Computed values

## Pb-doped 3C-SiC (F-43m, 7.6×10²⁰ cm⁻³, 1.56% of Si sites substituted), periodic dopants in the neutral charge state, lattice vectors of the r2SCAN-relaxed undoped host, spin-orbit effects omitted
TASK on r2SCAN geometries results
remark: the same calculation in HSE06 missed its lab check
calculated Δ(E$_C$ − E$_V$) on doping for the host-like band edges: -0.008 eV

## Si3Ge (P-4m2) with As on 1.04% of the Si sites (3.8×10²⁰ cm⁻³), ordered alloy, periodic array of neutral dopants, site beside 2 Si and 2 Ge, at the undoped r2SCAN lattice, site symmetry mm2, no spin-orbit coupling
HSE06 on r2SCAN geometries results
remark: this method missed its lab check; another form is close in energy, and other methods may prefer it
calculated Δ(E$_C$ − E$_V$) on doping for the host-like band edges: -0.019 eV

## 2H-MoS$_2$ (space group P63/mmc) with O replacing 2.08% of the S atoms (7.7×10²⁰ cm⁻³), ordered uncharged dopants in a bulk layered crystal, r2SCAN+rVV10-optimized lattice of the undoped material, spin-orbit effects ignored
HSE06 on r2SCAN+rVV10 geometries results
remark: this method missed its lab check; other states lie between the host-like edges
calculated Δ(E$_C$ − E$_V$) on doping for the host-like band edges: 0.015 eV

## 2H-MoTe$_2$ (space group P63/mmc) with V replacing 2% of the Mo atoms (2.6×10²⁰ cm⁻³), ordered uncharged dopants in a bulk layered crystal, r2SCAN+rVV10-optimized lattice of the undoped material, spin-orbit effects ignored
LAK on r2SCAN+rVV10 geometries results
remark: the same calculation in HSE06 missed its lab check
calculated Δ(E$_C$ − E$_V$) on doping for the host-like band edges: -0.030 eV

## InP (F-43m) with N on 6.25% of the P sites (1.2×10²¹ cm⁻³), periodic array of neutral dopants, at the undoped r2SCAN+rVV10 lattice, no spin-orbit coupling
r2SCAN results
remark: the same calculation in HSE06 missed its lab check
calculated Δ(E$_C$ − E$_V$) on doping for the host-like band edges: -0.539 eV

## BP (F-43m) with 6.25% of the B atoms replaced by Be (2.7×10²¹ cm⁻³), periodic dopants in the neutral charge state, lattice vectors of the r2SCAN-relaxed undoped host, spin-orbit effects omitted
LAK on r2SCAN geometries results
remark: the same calculation in HSE06 missed its lab check
calculated Δ(E$_C$ − E$_V$) on doping for the host-like band edges: -0.102 eV

## BP (F-43m) with Se on 1.56% of the P sites (6.7×10²⁰ cm⁻³), periodic array of neutral dopants, at the undoped r2SCAN lattice, no spin-orbit coupling
r2SCAN results
remark: the same calculation in HSE06 missed its lab check
calculated Δ(E$_C$ − E$_V$) on doping for the host-like band edges: -0.019 eV

## Sb-doped 2H-WSe$_2$ (P63/mmc, 6.25% of Se sites substituted, 2.0×10²¹ cm⁻³), ordered uncharged dopants in a bulk layered crystal, r2SCAN+rVV10-optimized lattice of the undoped material, spin-orbit effects ignored
r2SCAN on r2SCAN+rVV10 geometries results
remark: the same calculation in HSE06 missed its lab check
calculated Δ(E$_C$ − E$_V$) on doping for the host-like band edges: -0.095 eV

## cubic BN (F-43m) doped with Be on 3.12% of the B sites (2.7×10²¹ cm⁻³), periodic dopants in the neutral charge state, lattice vectors of the r2SCAN-relaxed undoped host, spin-orbit effects omitted
HSE06 on r2SCAN geometries results
remark: this method missed its lab check
calculated Δ(E$_C$ − E$_V$) on doping for the host-like band edges: -0.106 eV

## InGaZnO4 (R3m) with S on 1.56% of the O sites (7.7×10²⁰ cm⁻³), crystal with Ga and Zn in separate layers, periodic array of neutral dopants, site beside 1 Ga and 3 Zn, at the undoped r2SCAN lattice, site symmetry 3m, no spin-orbit coupling
r2SCAN results
remark: the same calculation in HSE06 missed its lab check; another form is close in energy, and other methods may prefer it
calculated Δ(E$_C$ − E$_V$) on doping for the host-like band edges: -0.153 eV

## rutile GeO$_2$:Mo (P42/mnm) with Mo_Ge on 2.08% of Ge sites, 7.5×10²⁰ cm⁻³, periodic dopants in the neutral charge state, lattice vectors of the r2SCAN-relaxed undoped host, spin-orbit effects omitted
r2SCAN results
remark: not checked against measurements; other states lie between the host-like edges
calculated Δ(E$_C$ − E$_V$) on doping for the host-like band edges: 0.106 eV

## 2H-WSe2 (P63/mmc) with Br on 2.08% of the Se sites (6.7×10²⁰ cm⁻³), bulk layered crystal, periodic array of neutral dopants, at the undoped r2SCAN+rVV10 lattice, no spin-orbit coupling
TASK on r2SCAN+rVV10 geometries results
remark: the same calculation in HSE06 missed its lab check
calculated Δ(E$_C$ − E$_V$) on doping for the host-like band edges: -0.048 eV